Simulation summary

According to PET-OMAD-S (machine-learned potential), GaAl2P2As (I-4m2) has a wavenumber of the lowest-lying optical phonon at the Brillouin zone centre (negative if imaginary) of 87.43 cm^-1.
According to r2SCAN, monoclinic Ga₂InPSb₂ (No. 8) has a wavenumber of the lowest-lying optical phonon at the Brillouin zone centre (negative if imaginary) of 48.98 cm^-1, a lattice thermal conductivity at room temperature, averaged over x, y and z of 13.59 W/(m K) and a mean κ_lat of the monoisotopic crystal at room temperature of 13.76 W/(m K).
At the PBEsol level, rhombohedral LuNa₃I₆ (No. 146) shows a wavenumber of the lowest-lying optical phonon at the Brillouin zone centre (negative if imaginary) of 33.83 cm^-1, a mean clamped-ion dielectric constant of 3.803, a n_∞ (orientational average) of 1.950 and an optical birefringence (extraordinary minus ordinary) of 0.019.
At the PET-OMAD-S (machine-learned potential) level, tetragonal In₄N₂PAs (No. 82) (+3% equibiaxial strain in (001), other strain components zero) shows a wavenumber of the lowest-lying optical phonon at the Brillouin zone centre (negative if imaginary) of 77.71 cm^-1.
At the MACE-MPA-0 (machine-learned potential) level, orthorhombic CdAuRhY (No. 47) shows a wavenumber of the lowest-lying optical phonon at the Brillouin zone centre (negative if imaginary) of 55.70 cm^-1.
At the MACE-MPA-0 (machine-learned potential) level, tetragonal Pd₂BaP₂ (No. 139) shows a wavenumber of the lowest-lying optical phonon at the Brillouin zone centre (negative if imaginary) of 63.93 cm^-1.
According to r2SCAN, rhombohedral InYSSe (No. 160) has a wavenumber of the lowest-lying optical phonon at the Brillouin zone centre (negative if imaginary) of 45.83 cm^-1.
According to PET-OMAD-S+D3(BJ) (machine-learned potential), BeZn2CdS4 (P-42m) has a wavenumber of the lowest-lying optical phonon at the Brillouin zone centre (negative if imaginary) of 71.18 cm^-1.
At the PBEsol level, rhombohedral SnMgTe₂ (No. 166) shows a wavenumber of the lowest-lying optical phonon at the Brillouin zone centre (negative if imaginary) of 49.08 cm^-1.
At the PET-OMat-S (machine-learned potential) level, YNi4Ga (Cmmm) (on the lattice of YNi4Si) shows a wavenumber of the lowest-lying optical phonon at the Brillouin zone centre (negative if imaginary) of 110.7 cm^-1.
At the HSE06 level, tetragonal Bi₂Mg₂NaK (No. 99) shows a wavenumber of the lowest-lying optical phonon at the Brillouin zone centre (negative if imaginary) of 57.22 cm^-1.
At the HSE06 level, orthorhombic PtBa₂O₄ (No. 55) shows a wavenumber of the lowest-lying optical phonon at the Brillouin zone centre (negative if imaginary) of 54.52 cm^-1.
According to PBEsol, orthorhombic Al₃InAs₄ (No. 25) (at the lattice parameters of InAl₃P₄) has a wavenumber of the lowest-lying optical phonon at the Brillouin zone centre (negative if imaginary) of 40.87 cm^-1.
At the PBEsol level, trigonal Zn₂HgCd₃Te₆ (No. 156) shows a wavenumber of the lowest-lying optical phonon at the Brillouin zone centre (negative if imaginary) of 17.26 cm^-1.
At the MACE-MPA-0 (machine-learned potential) level, tetragonal ZnHg₂Pb₂S₅ (No. 119) (at the lattice parameters of Cd₂Hg₂ZnS₅) shows a wavenumber of the lowest-lying optical phonon at the Brillouin zone centre (negative if imaginary) of -61.39 cm^-1.
At the LDA level, monoclinic PdGeS₄ (No. 10) (at 8 GPa) shows a wavenumber of the lowest-lying optical phonon at the Brillouin zone centre (negative if imaginary) of 123.9 cm^-1.
According to PET-OMat-S (machine-learned potential), cubic LiNaSe (No. 216) has a wavenumber of the lowest-lying optical phonon at the Brillouin zone centre (negative if imaginary) of 183.8 cm^-1.
At the PBEsol level, rhombohedral SnPb₃O₆ (No. 148) shows a wavenumber of the lowest-lying optical phonon at the Brillouin zone centre (negative if imaginary) of 69.33 cm^-1.
At the PET-MAD-S 1.6 (machine-learned potential) level, trigonal Zn₂Cu₂Ca₃P₄ (No. 164) (under uniaxial strain of -4.5% in the [0001] direction, other dimensions fixed) shows a wavenumber of the lowest-lying optical phonon at the Brillouin zone centre (negative if imaginary) of 61.95 cm^-1.
According to SG4, Fr2RbH3 (I4/mmm) (-1% biaxial strain in the (100) plane) has a wavenumber of the lowest-lying optical phonon at the Brillouin zone centre (negative if imaginary) of 24.11 cm^-1.
At the r2SCAN level, rhombohedral VCaO₂ (No. 166) (remark: not the ground state) shows a wavenumber of the lowest-lying optical phonon at the Brillouin zone centre (negative if imaginary) of 210.9 cm^-1.
At the PET-OMAD-S (machine-learned potential) level, tetragonal TiHf₃CN₃ (No. 99) shows a wavenumber of the lowest-lying optical phonon at the Brillouin zone centre (negative if imaginary) of 103.9 cm^-1.
At the r2SCAN level, tetragonal Cd₅ZnNi₄Pd₂ (No. 139) shows a wavenumber of the lowest-lying optical phonon at the Brillouin zone centre (negative if imaginary) of 72.21 cm^-1.
At the Stillinger-Weber (force field) level, orthorhombic HgZnS₂ (No. 31) (under biaxial strain of -1.5% in the (001) plane) shows a wavenumber of the lowest-lying optical phonon at the Brillouin zone centre (negative if imaginary) of 23.43 cm^-1.
At the PET-MAD-S 1.6 (machine-learned potential) level, orthorhombic Al₂InAs₃ (No. 44) (under biaxial strain of -2.4% in the (001) plane) shows a wavenumber of the lowest-lying optical phonon at the Brillouin zone centre (negative if imaginary) of 68.15 cm^-1, a lattice thermal conductivity at room temperature, averaged over x, y and z of 26.17 W/(m K) and a mean κ_lat of the monoisotopic crystal at room temperature of 26.23 W/(m K).
According to SevenNet-l3i5 (machine-learned potential), cubic ZnLiGe (No. 216) has a wavenumber of the lowest-lying optical phonon at the Brillouin zone centre (negative if imaginary) of 39.83 cm^-1.
According to rev-vdW-DF2, SnGeS2 (Pm) has a wavenumber of the lowest-lying optical phonon at the Brillouin zone centre (negative if imaginary) of 75.59 cm^-1.
At the PBEsol level, Ru2CuAl (Fm-3m) shows a wavenumber of the lowest-lying optical phonon at the Brillouin zone centre (negative if imaginary) of 154.9 cm^-1.
According to HSE06, orthorhombic Cu₄BaAs₂ (No. 65) (at the lattice parameters of BaCu₄P₂) has a wavenumber of the lowest-lying optical phonon at the Brillouin zone centre (negative if imaginary) of 44.42 cm^-1.
At the MACE-MPA-0+D3(BJ) (machine-learned potential) level, CdI2-type VI2 (P-3m1) (+1.5% uniaxial strain along [1-100]) shows a wavenumber of the lowest-lying optical phonon at the Brillouin zone centre (negative if imaginary) of 95.76 cm^-1.
According to MACE-MPA-0 (machine-learned potential), orthorhombic MgSrBaSb₂ (No. 36) has a wavenumber of the lowest-lying optical phonon at the Brillouin zone centre (negative if imaginary) of 50.03 cm^-1.
At the HSE06 level, BaLaS2F (P4/nmm) (+1% biaxial strain in the (100) plane) shows a wavenumber of the lowest-lying optical phonon at the Brillouin zone centre (negative if imaginary) of 13.66 cm^-1.